Calculated properties

We ran r²SCAN on LaMg2Ir (Cmcm) and found that its states at the Fermi level per eV per atom of its element (La 5d) is 1.11, its states at the Fermi level per eV per atom of its element (La 4f) is 0.15 and its states at the Fermi level per eV per atom of its element (Ir 5d) is 0.50.

We ran r²SCAN on half-Heusler URhSb and found that its states at the Fermi level per eV per atom of its element (U 6d) is 0.044, its states at the Fermi level per eV per atom of its element (U 5f) is 0.61, its states at the Fermi level per eV per atom of its element (Rh 4d) is 0.031, its states at the Fermi level per eV per atom of its element (Sb 5s) is 0.00 and its states at the Fermi level per eV per atom of its element (Sb 5p) is 0.011.

When Ce2Ac3UN6 (C2/m) is calculated with r²SCAN, the states at the Fermi level per eV per atom of its element (N 2p) is 0.019.

We ran r²SCAN on Sr2PtGa3 (P63/mmc) and found that its states at the Fermi level per eV per atom of its element (Sr 4d) is 0.29, its states at the Fermi level per eV per atom of its element (Pt 5d) is 0.23, its states at the Fermi level per eV per atom of its element (Ga 4s) is 0.046 and its states at the Fermi level per eV per atom of its element (Ga 4p) is 0.27.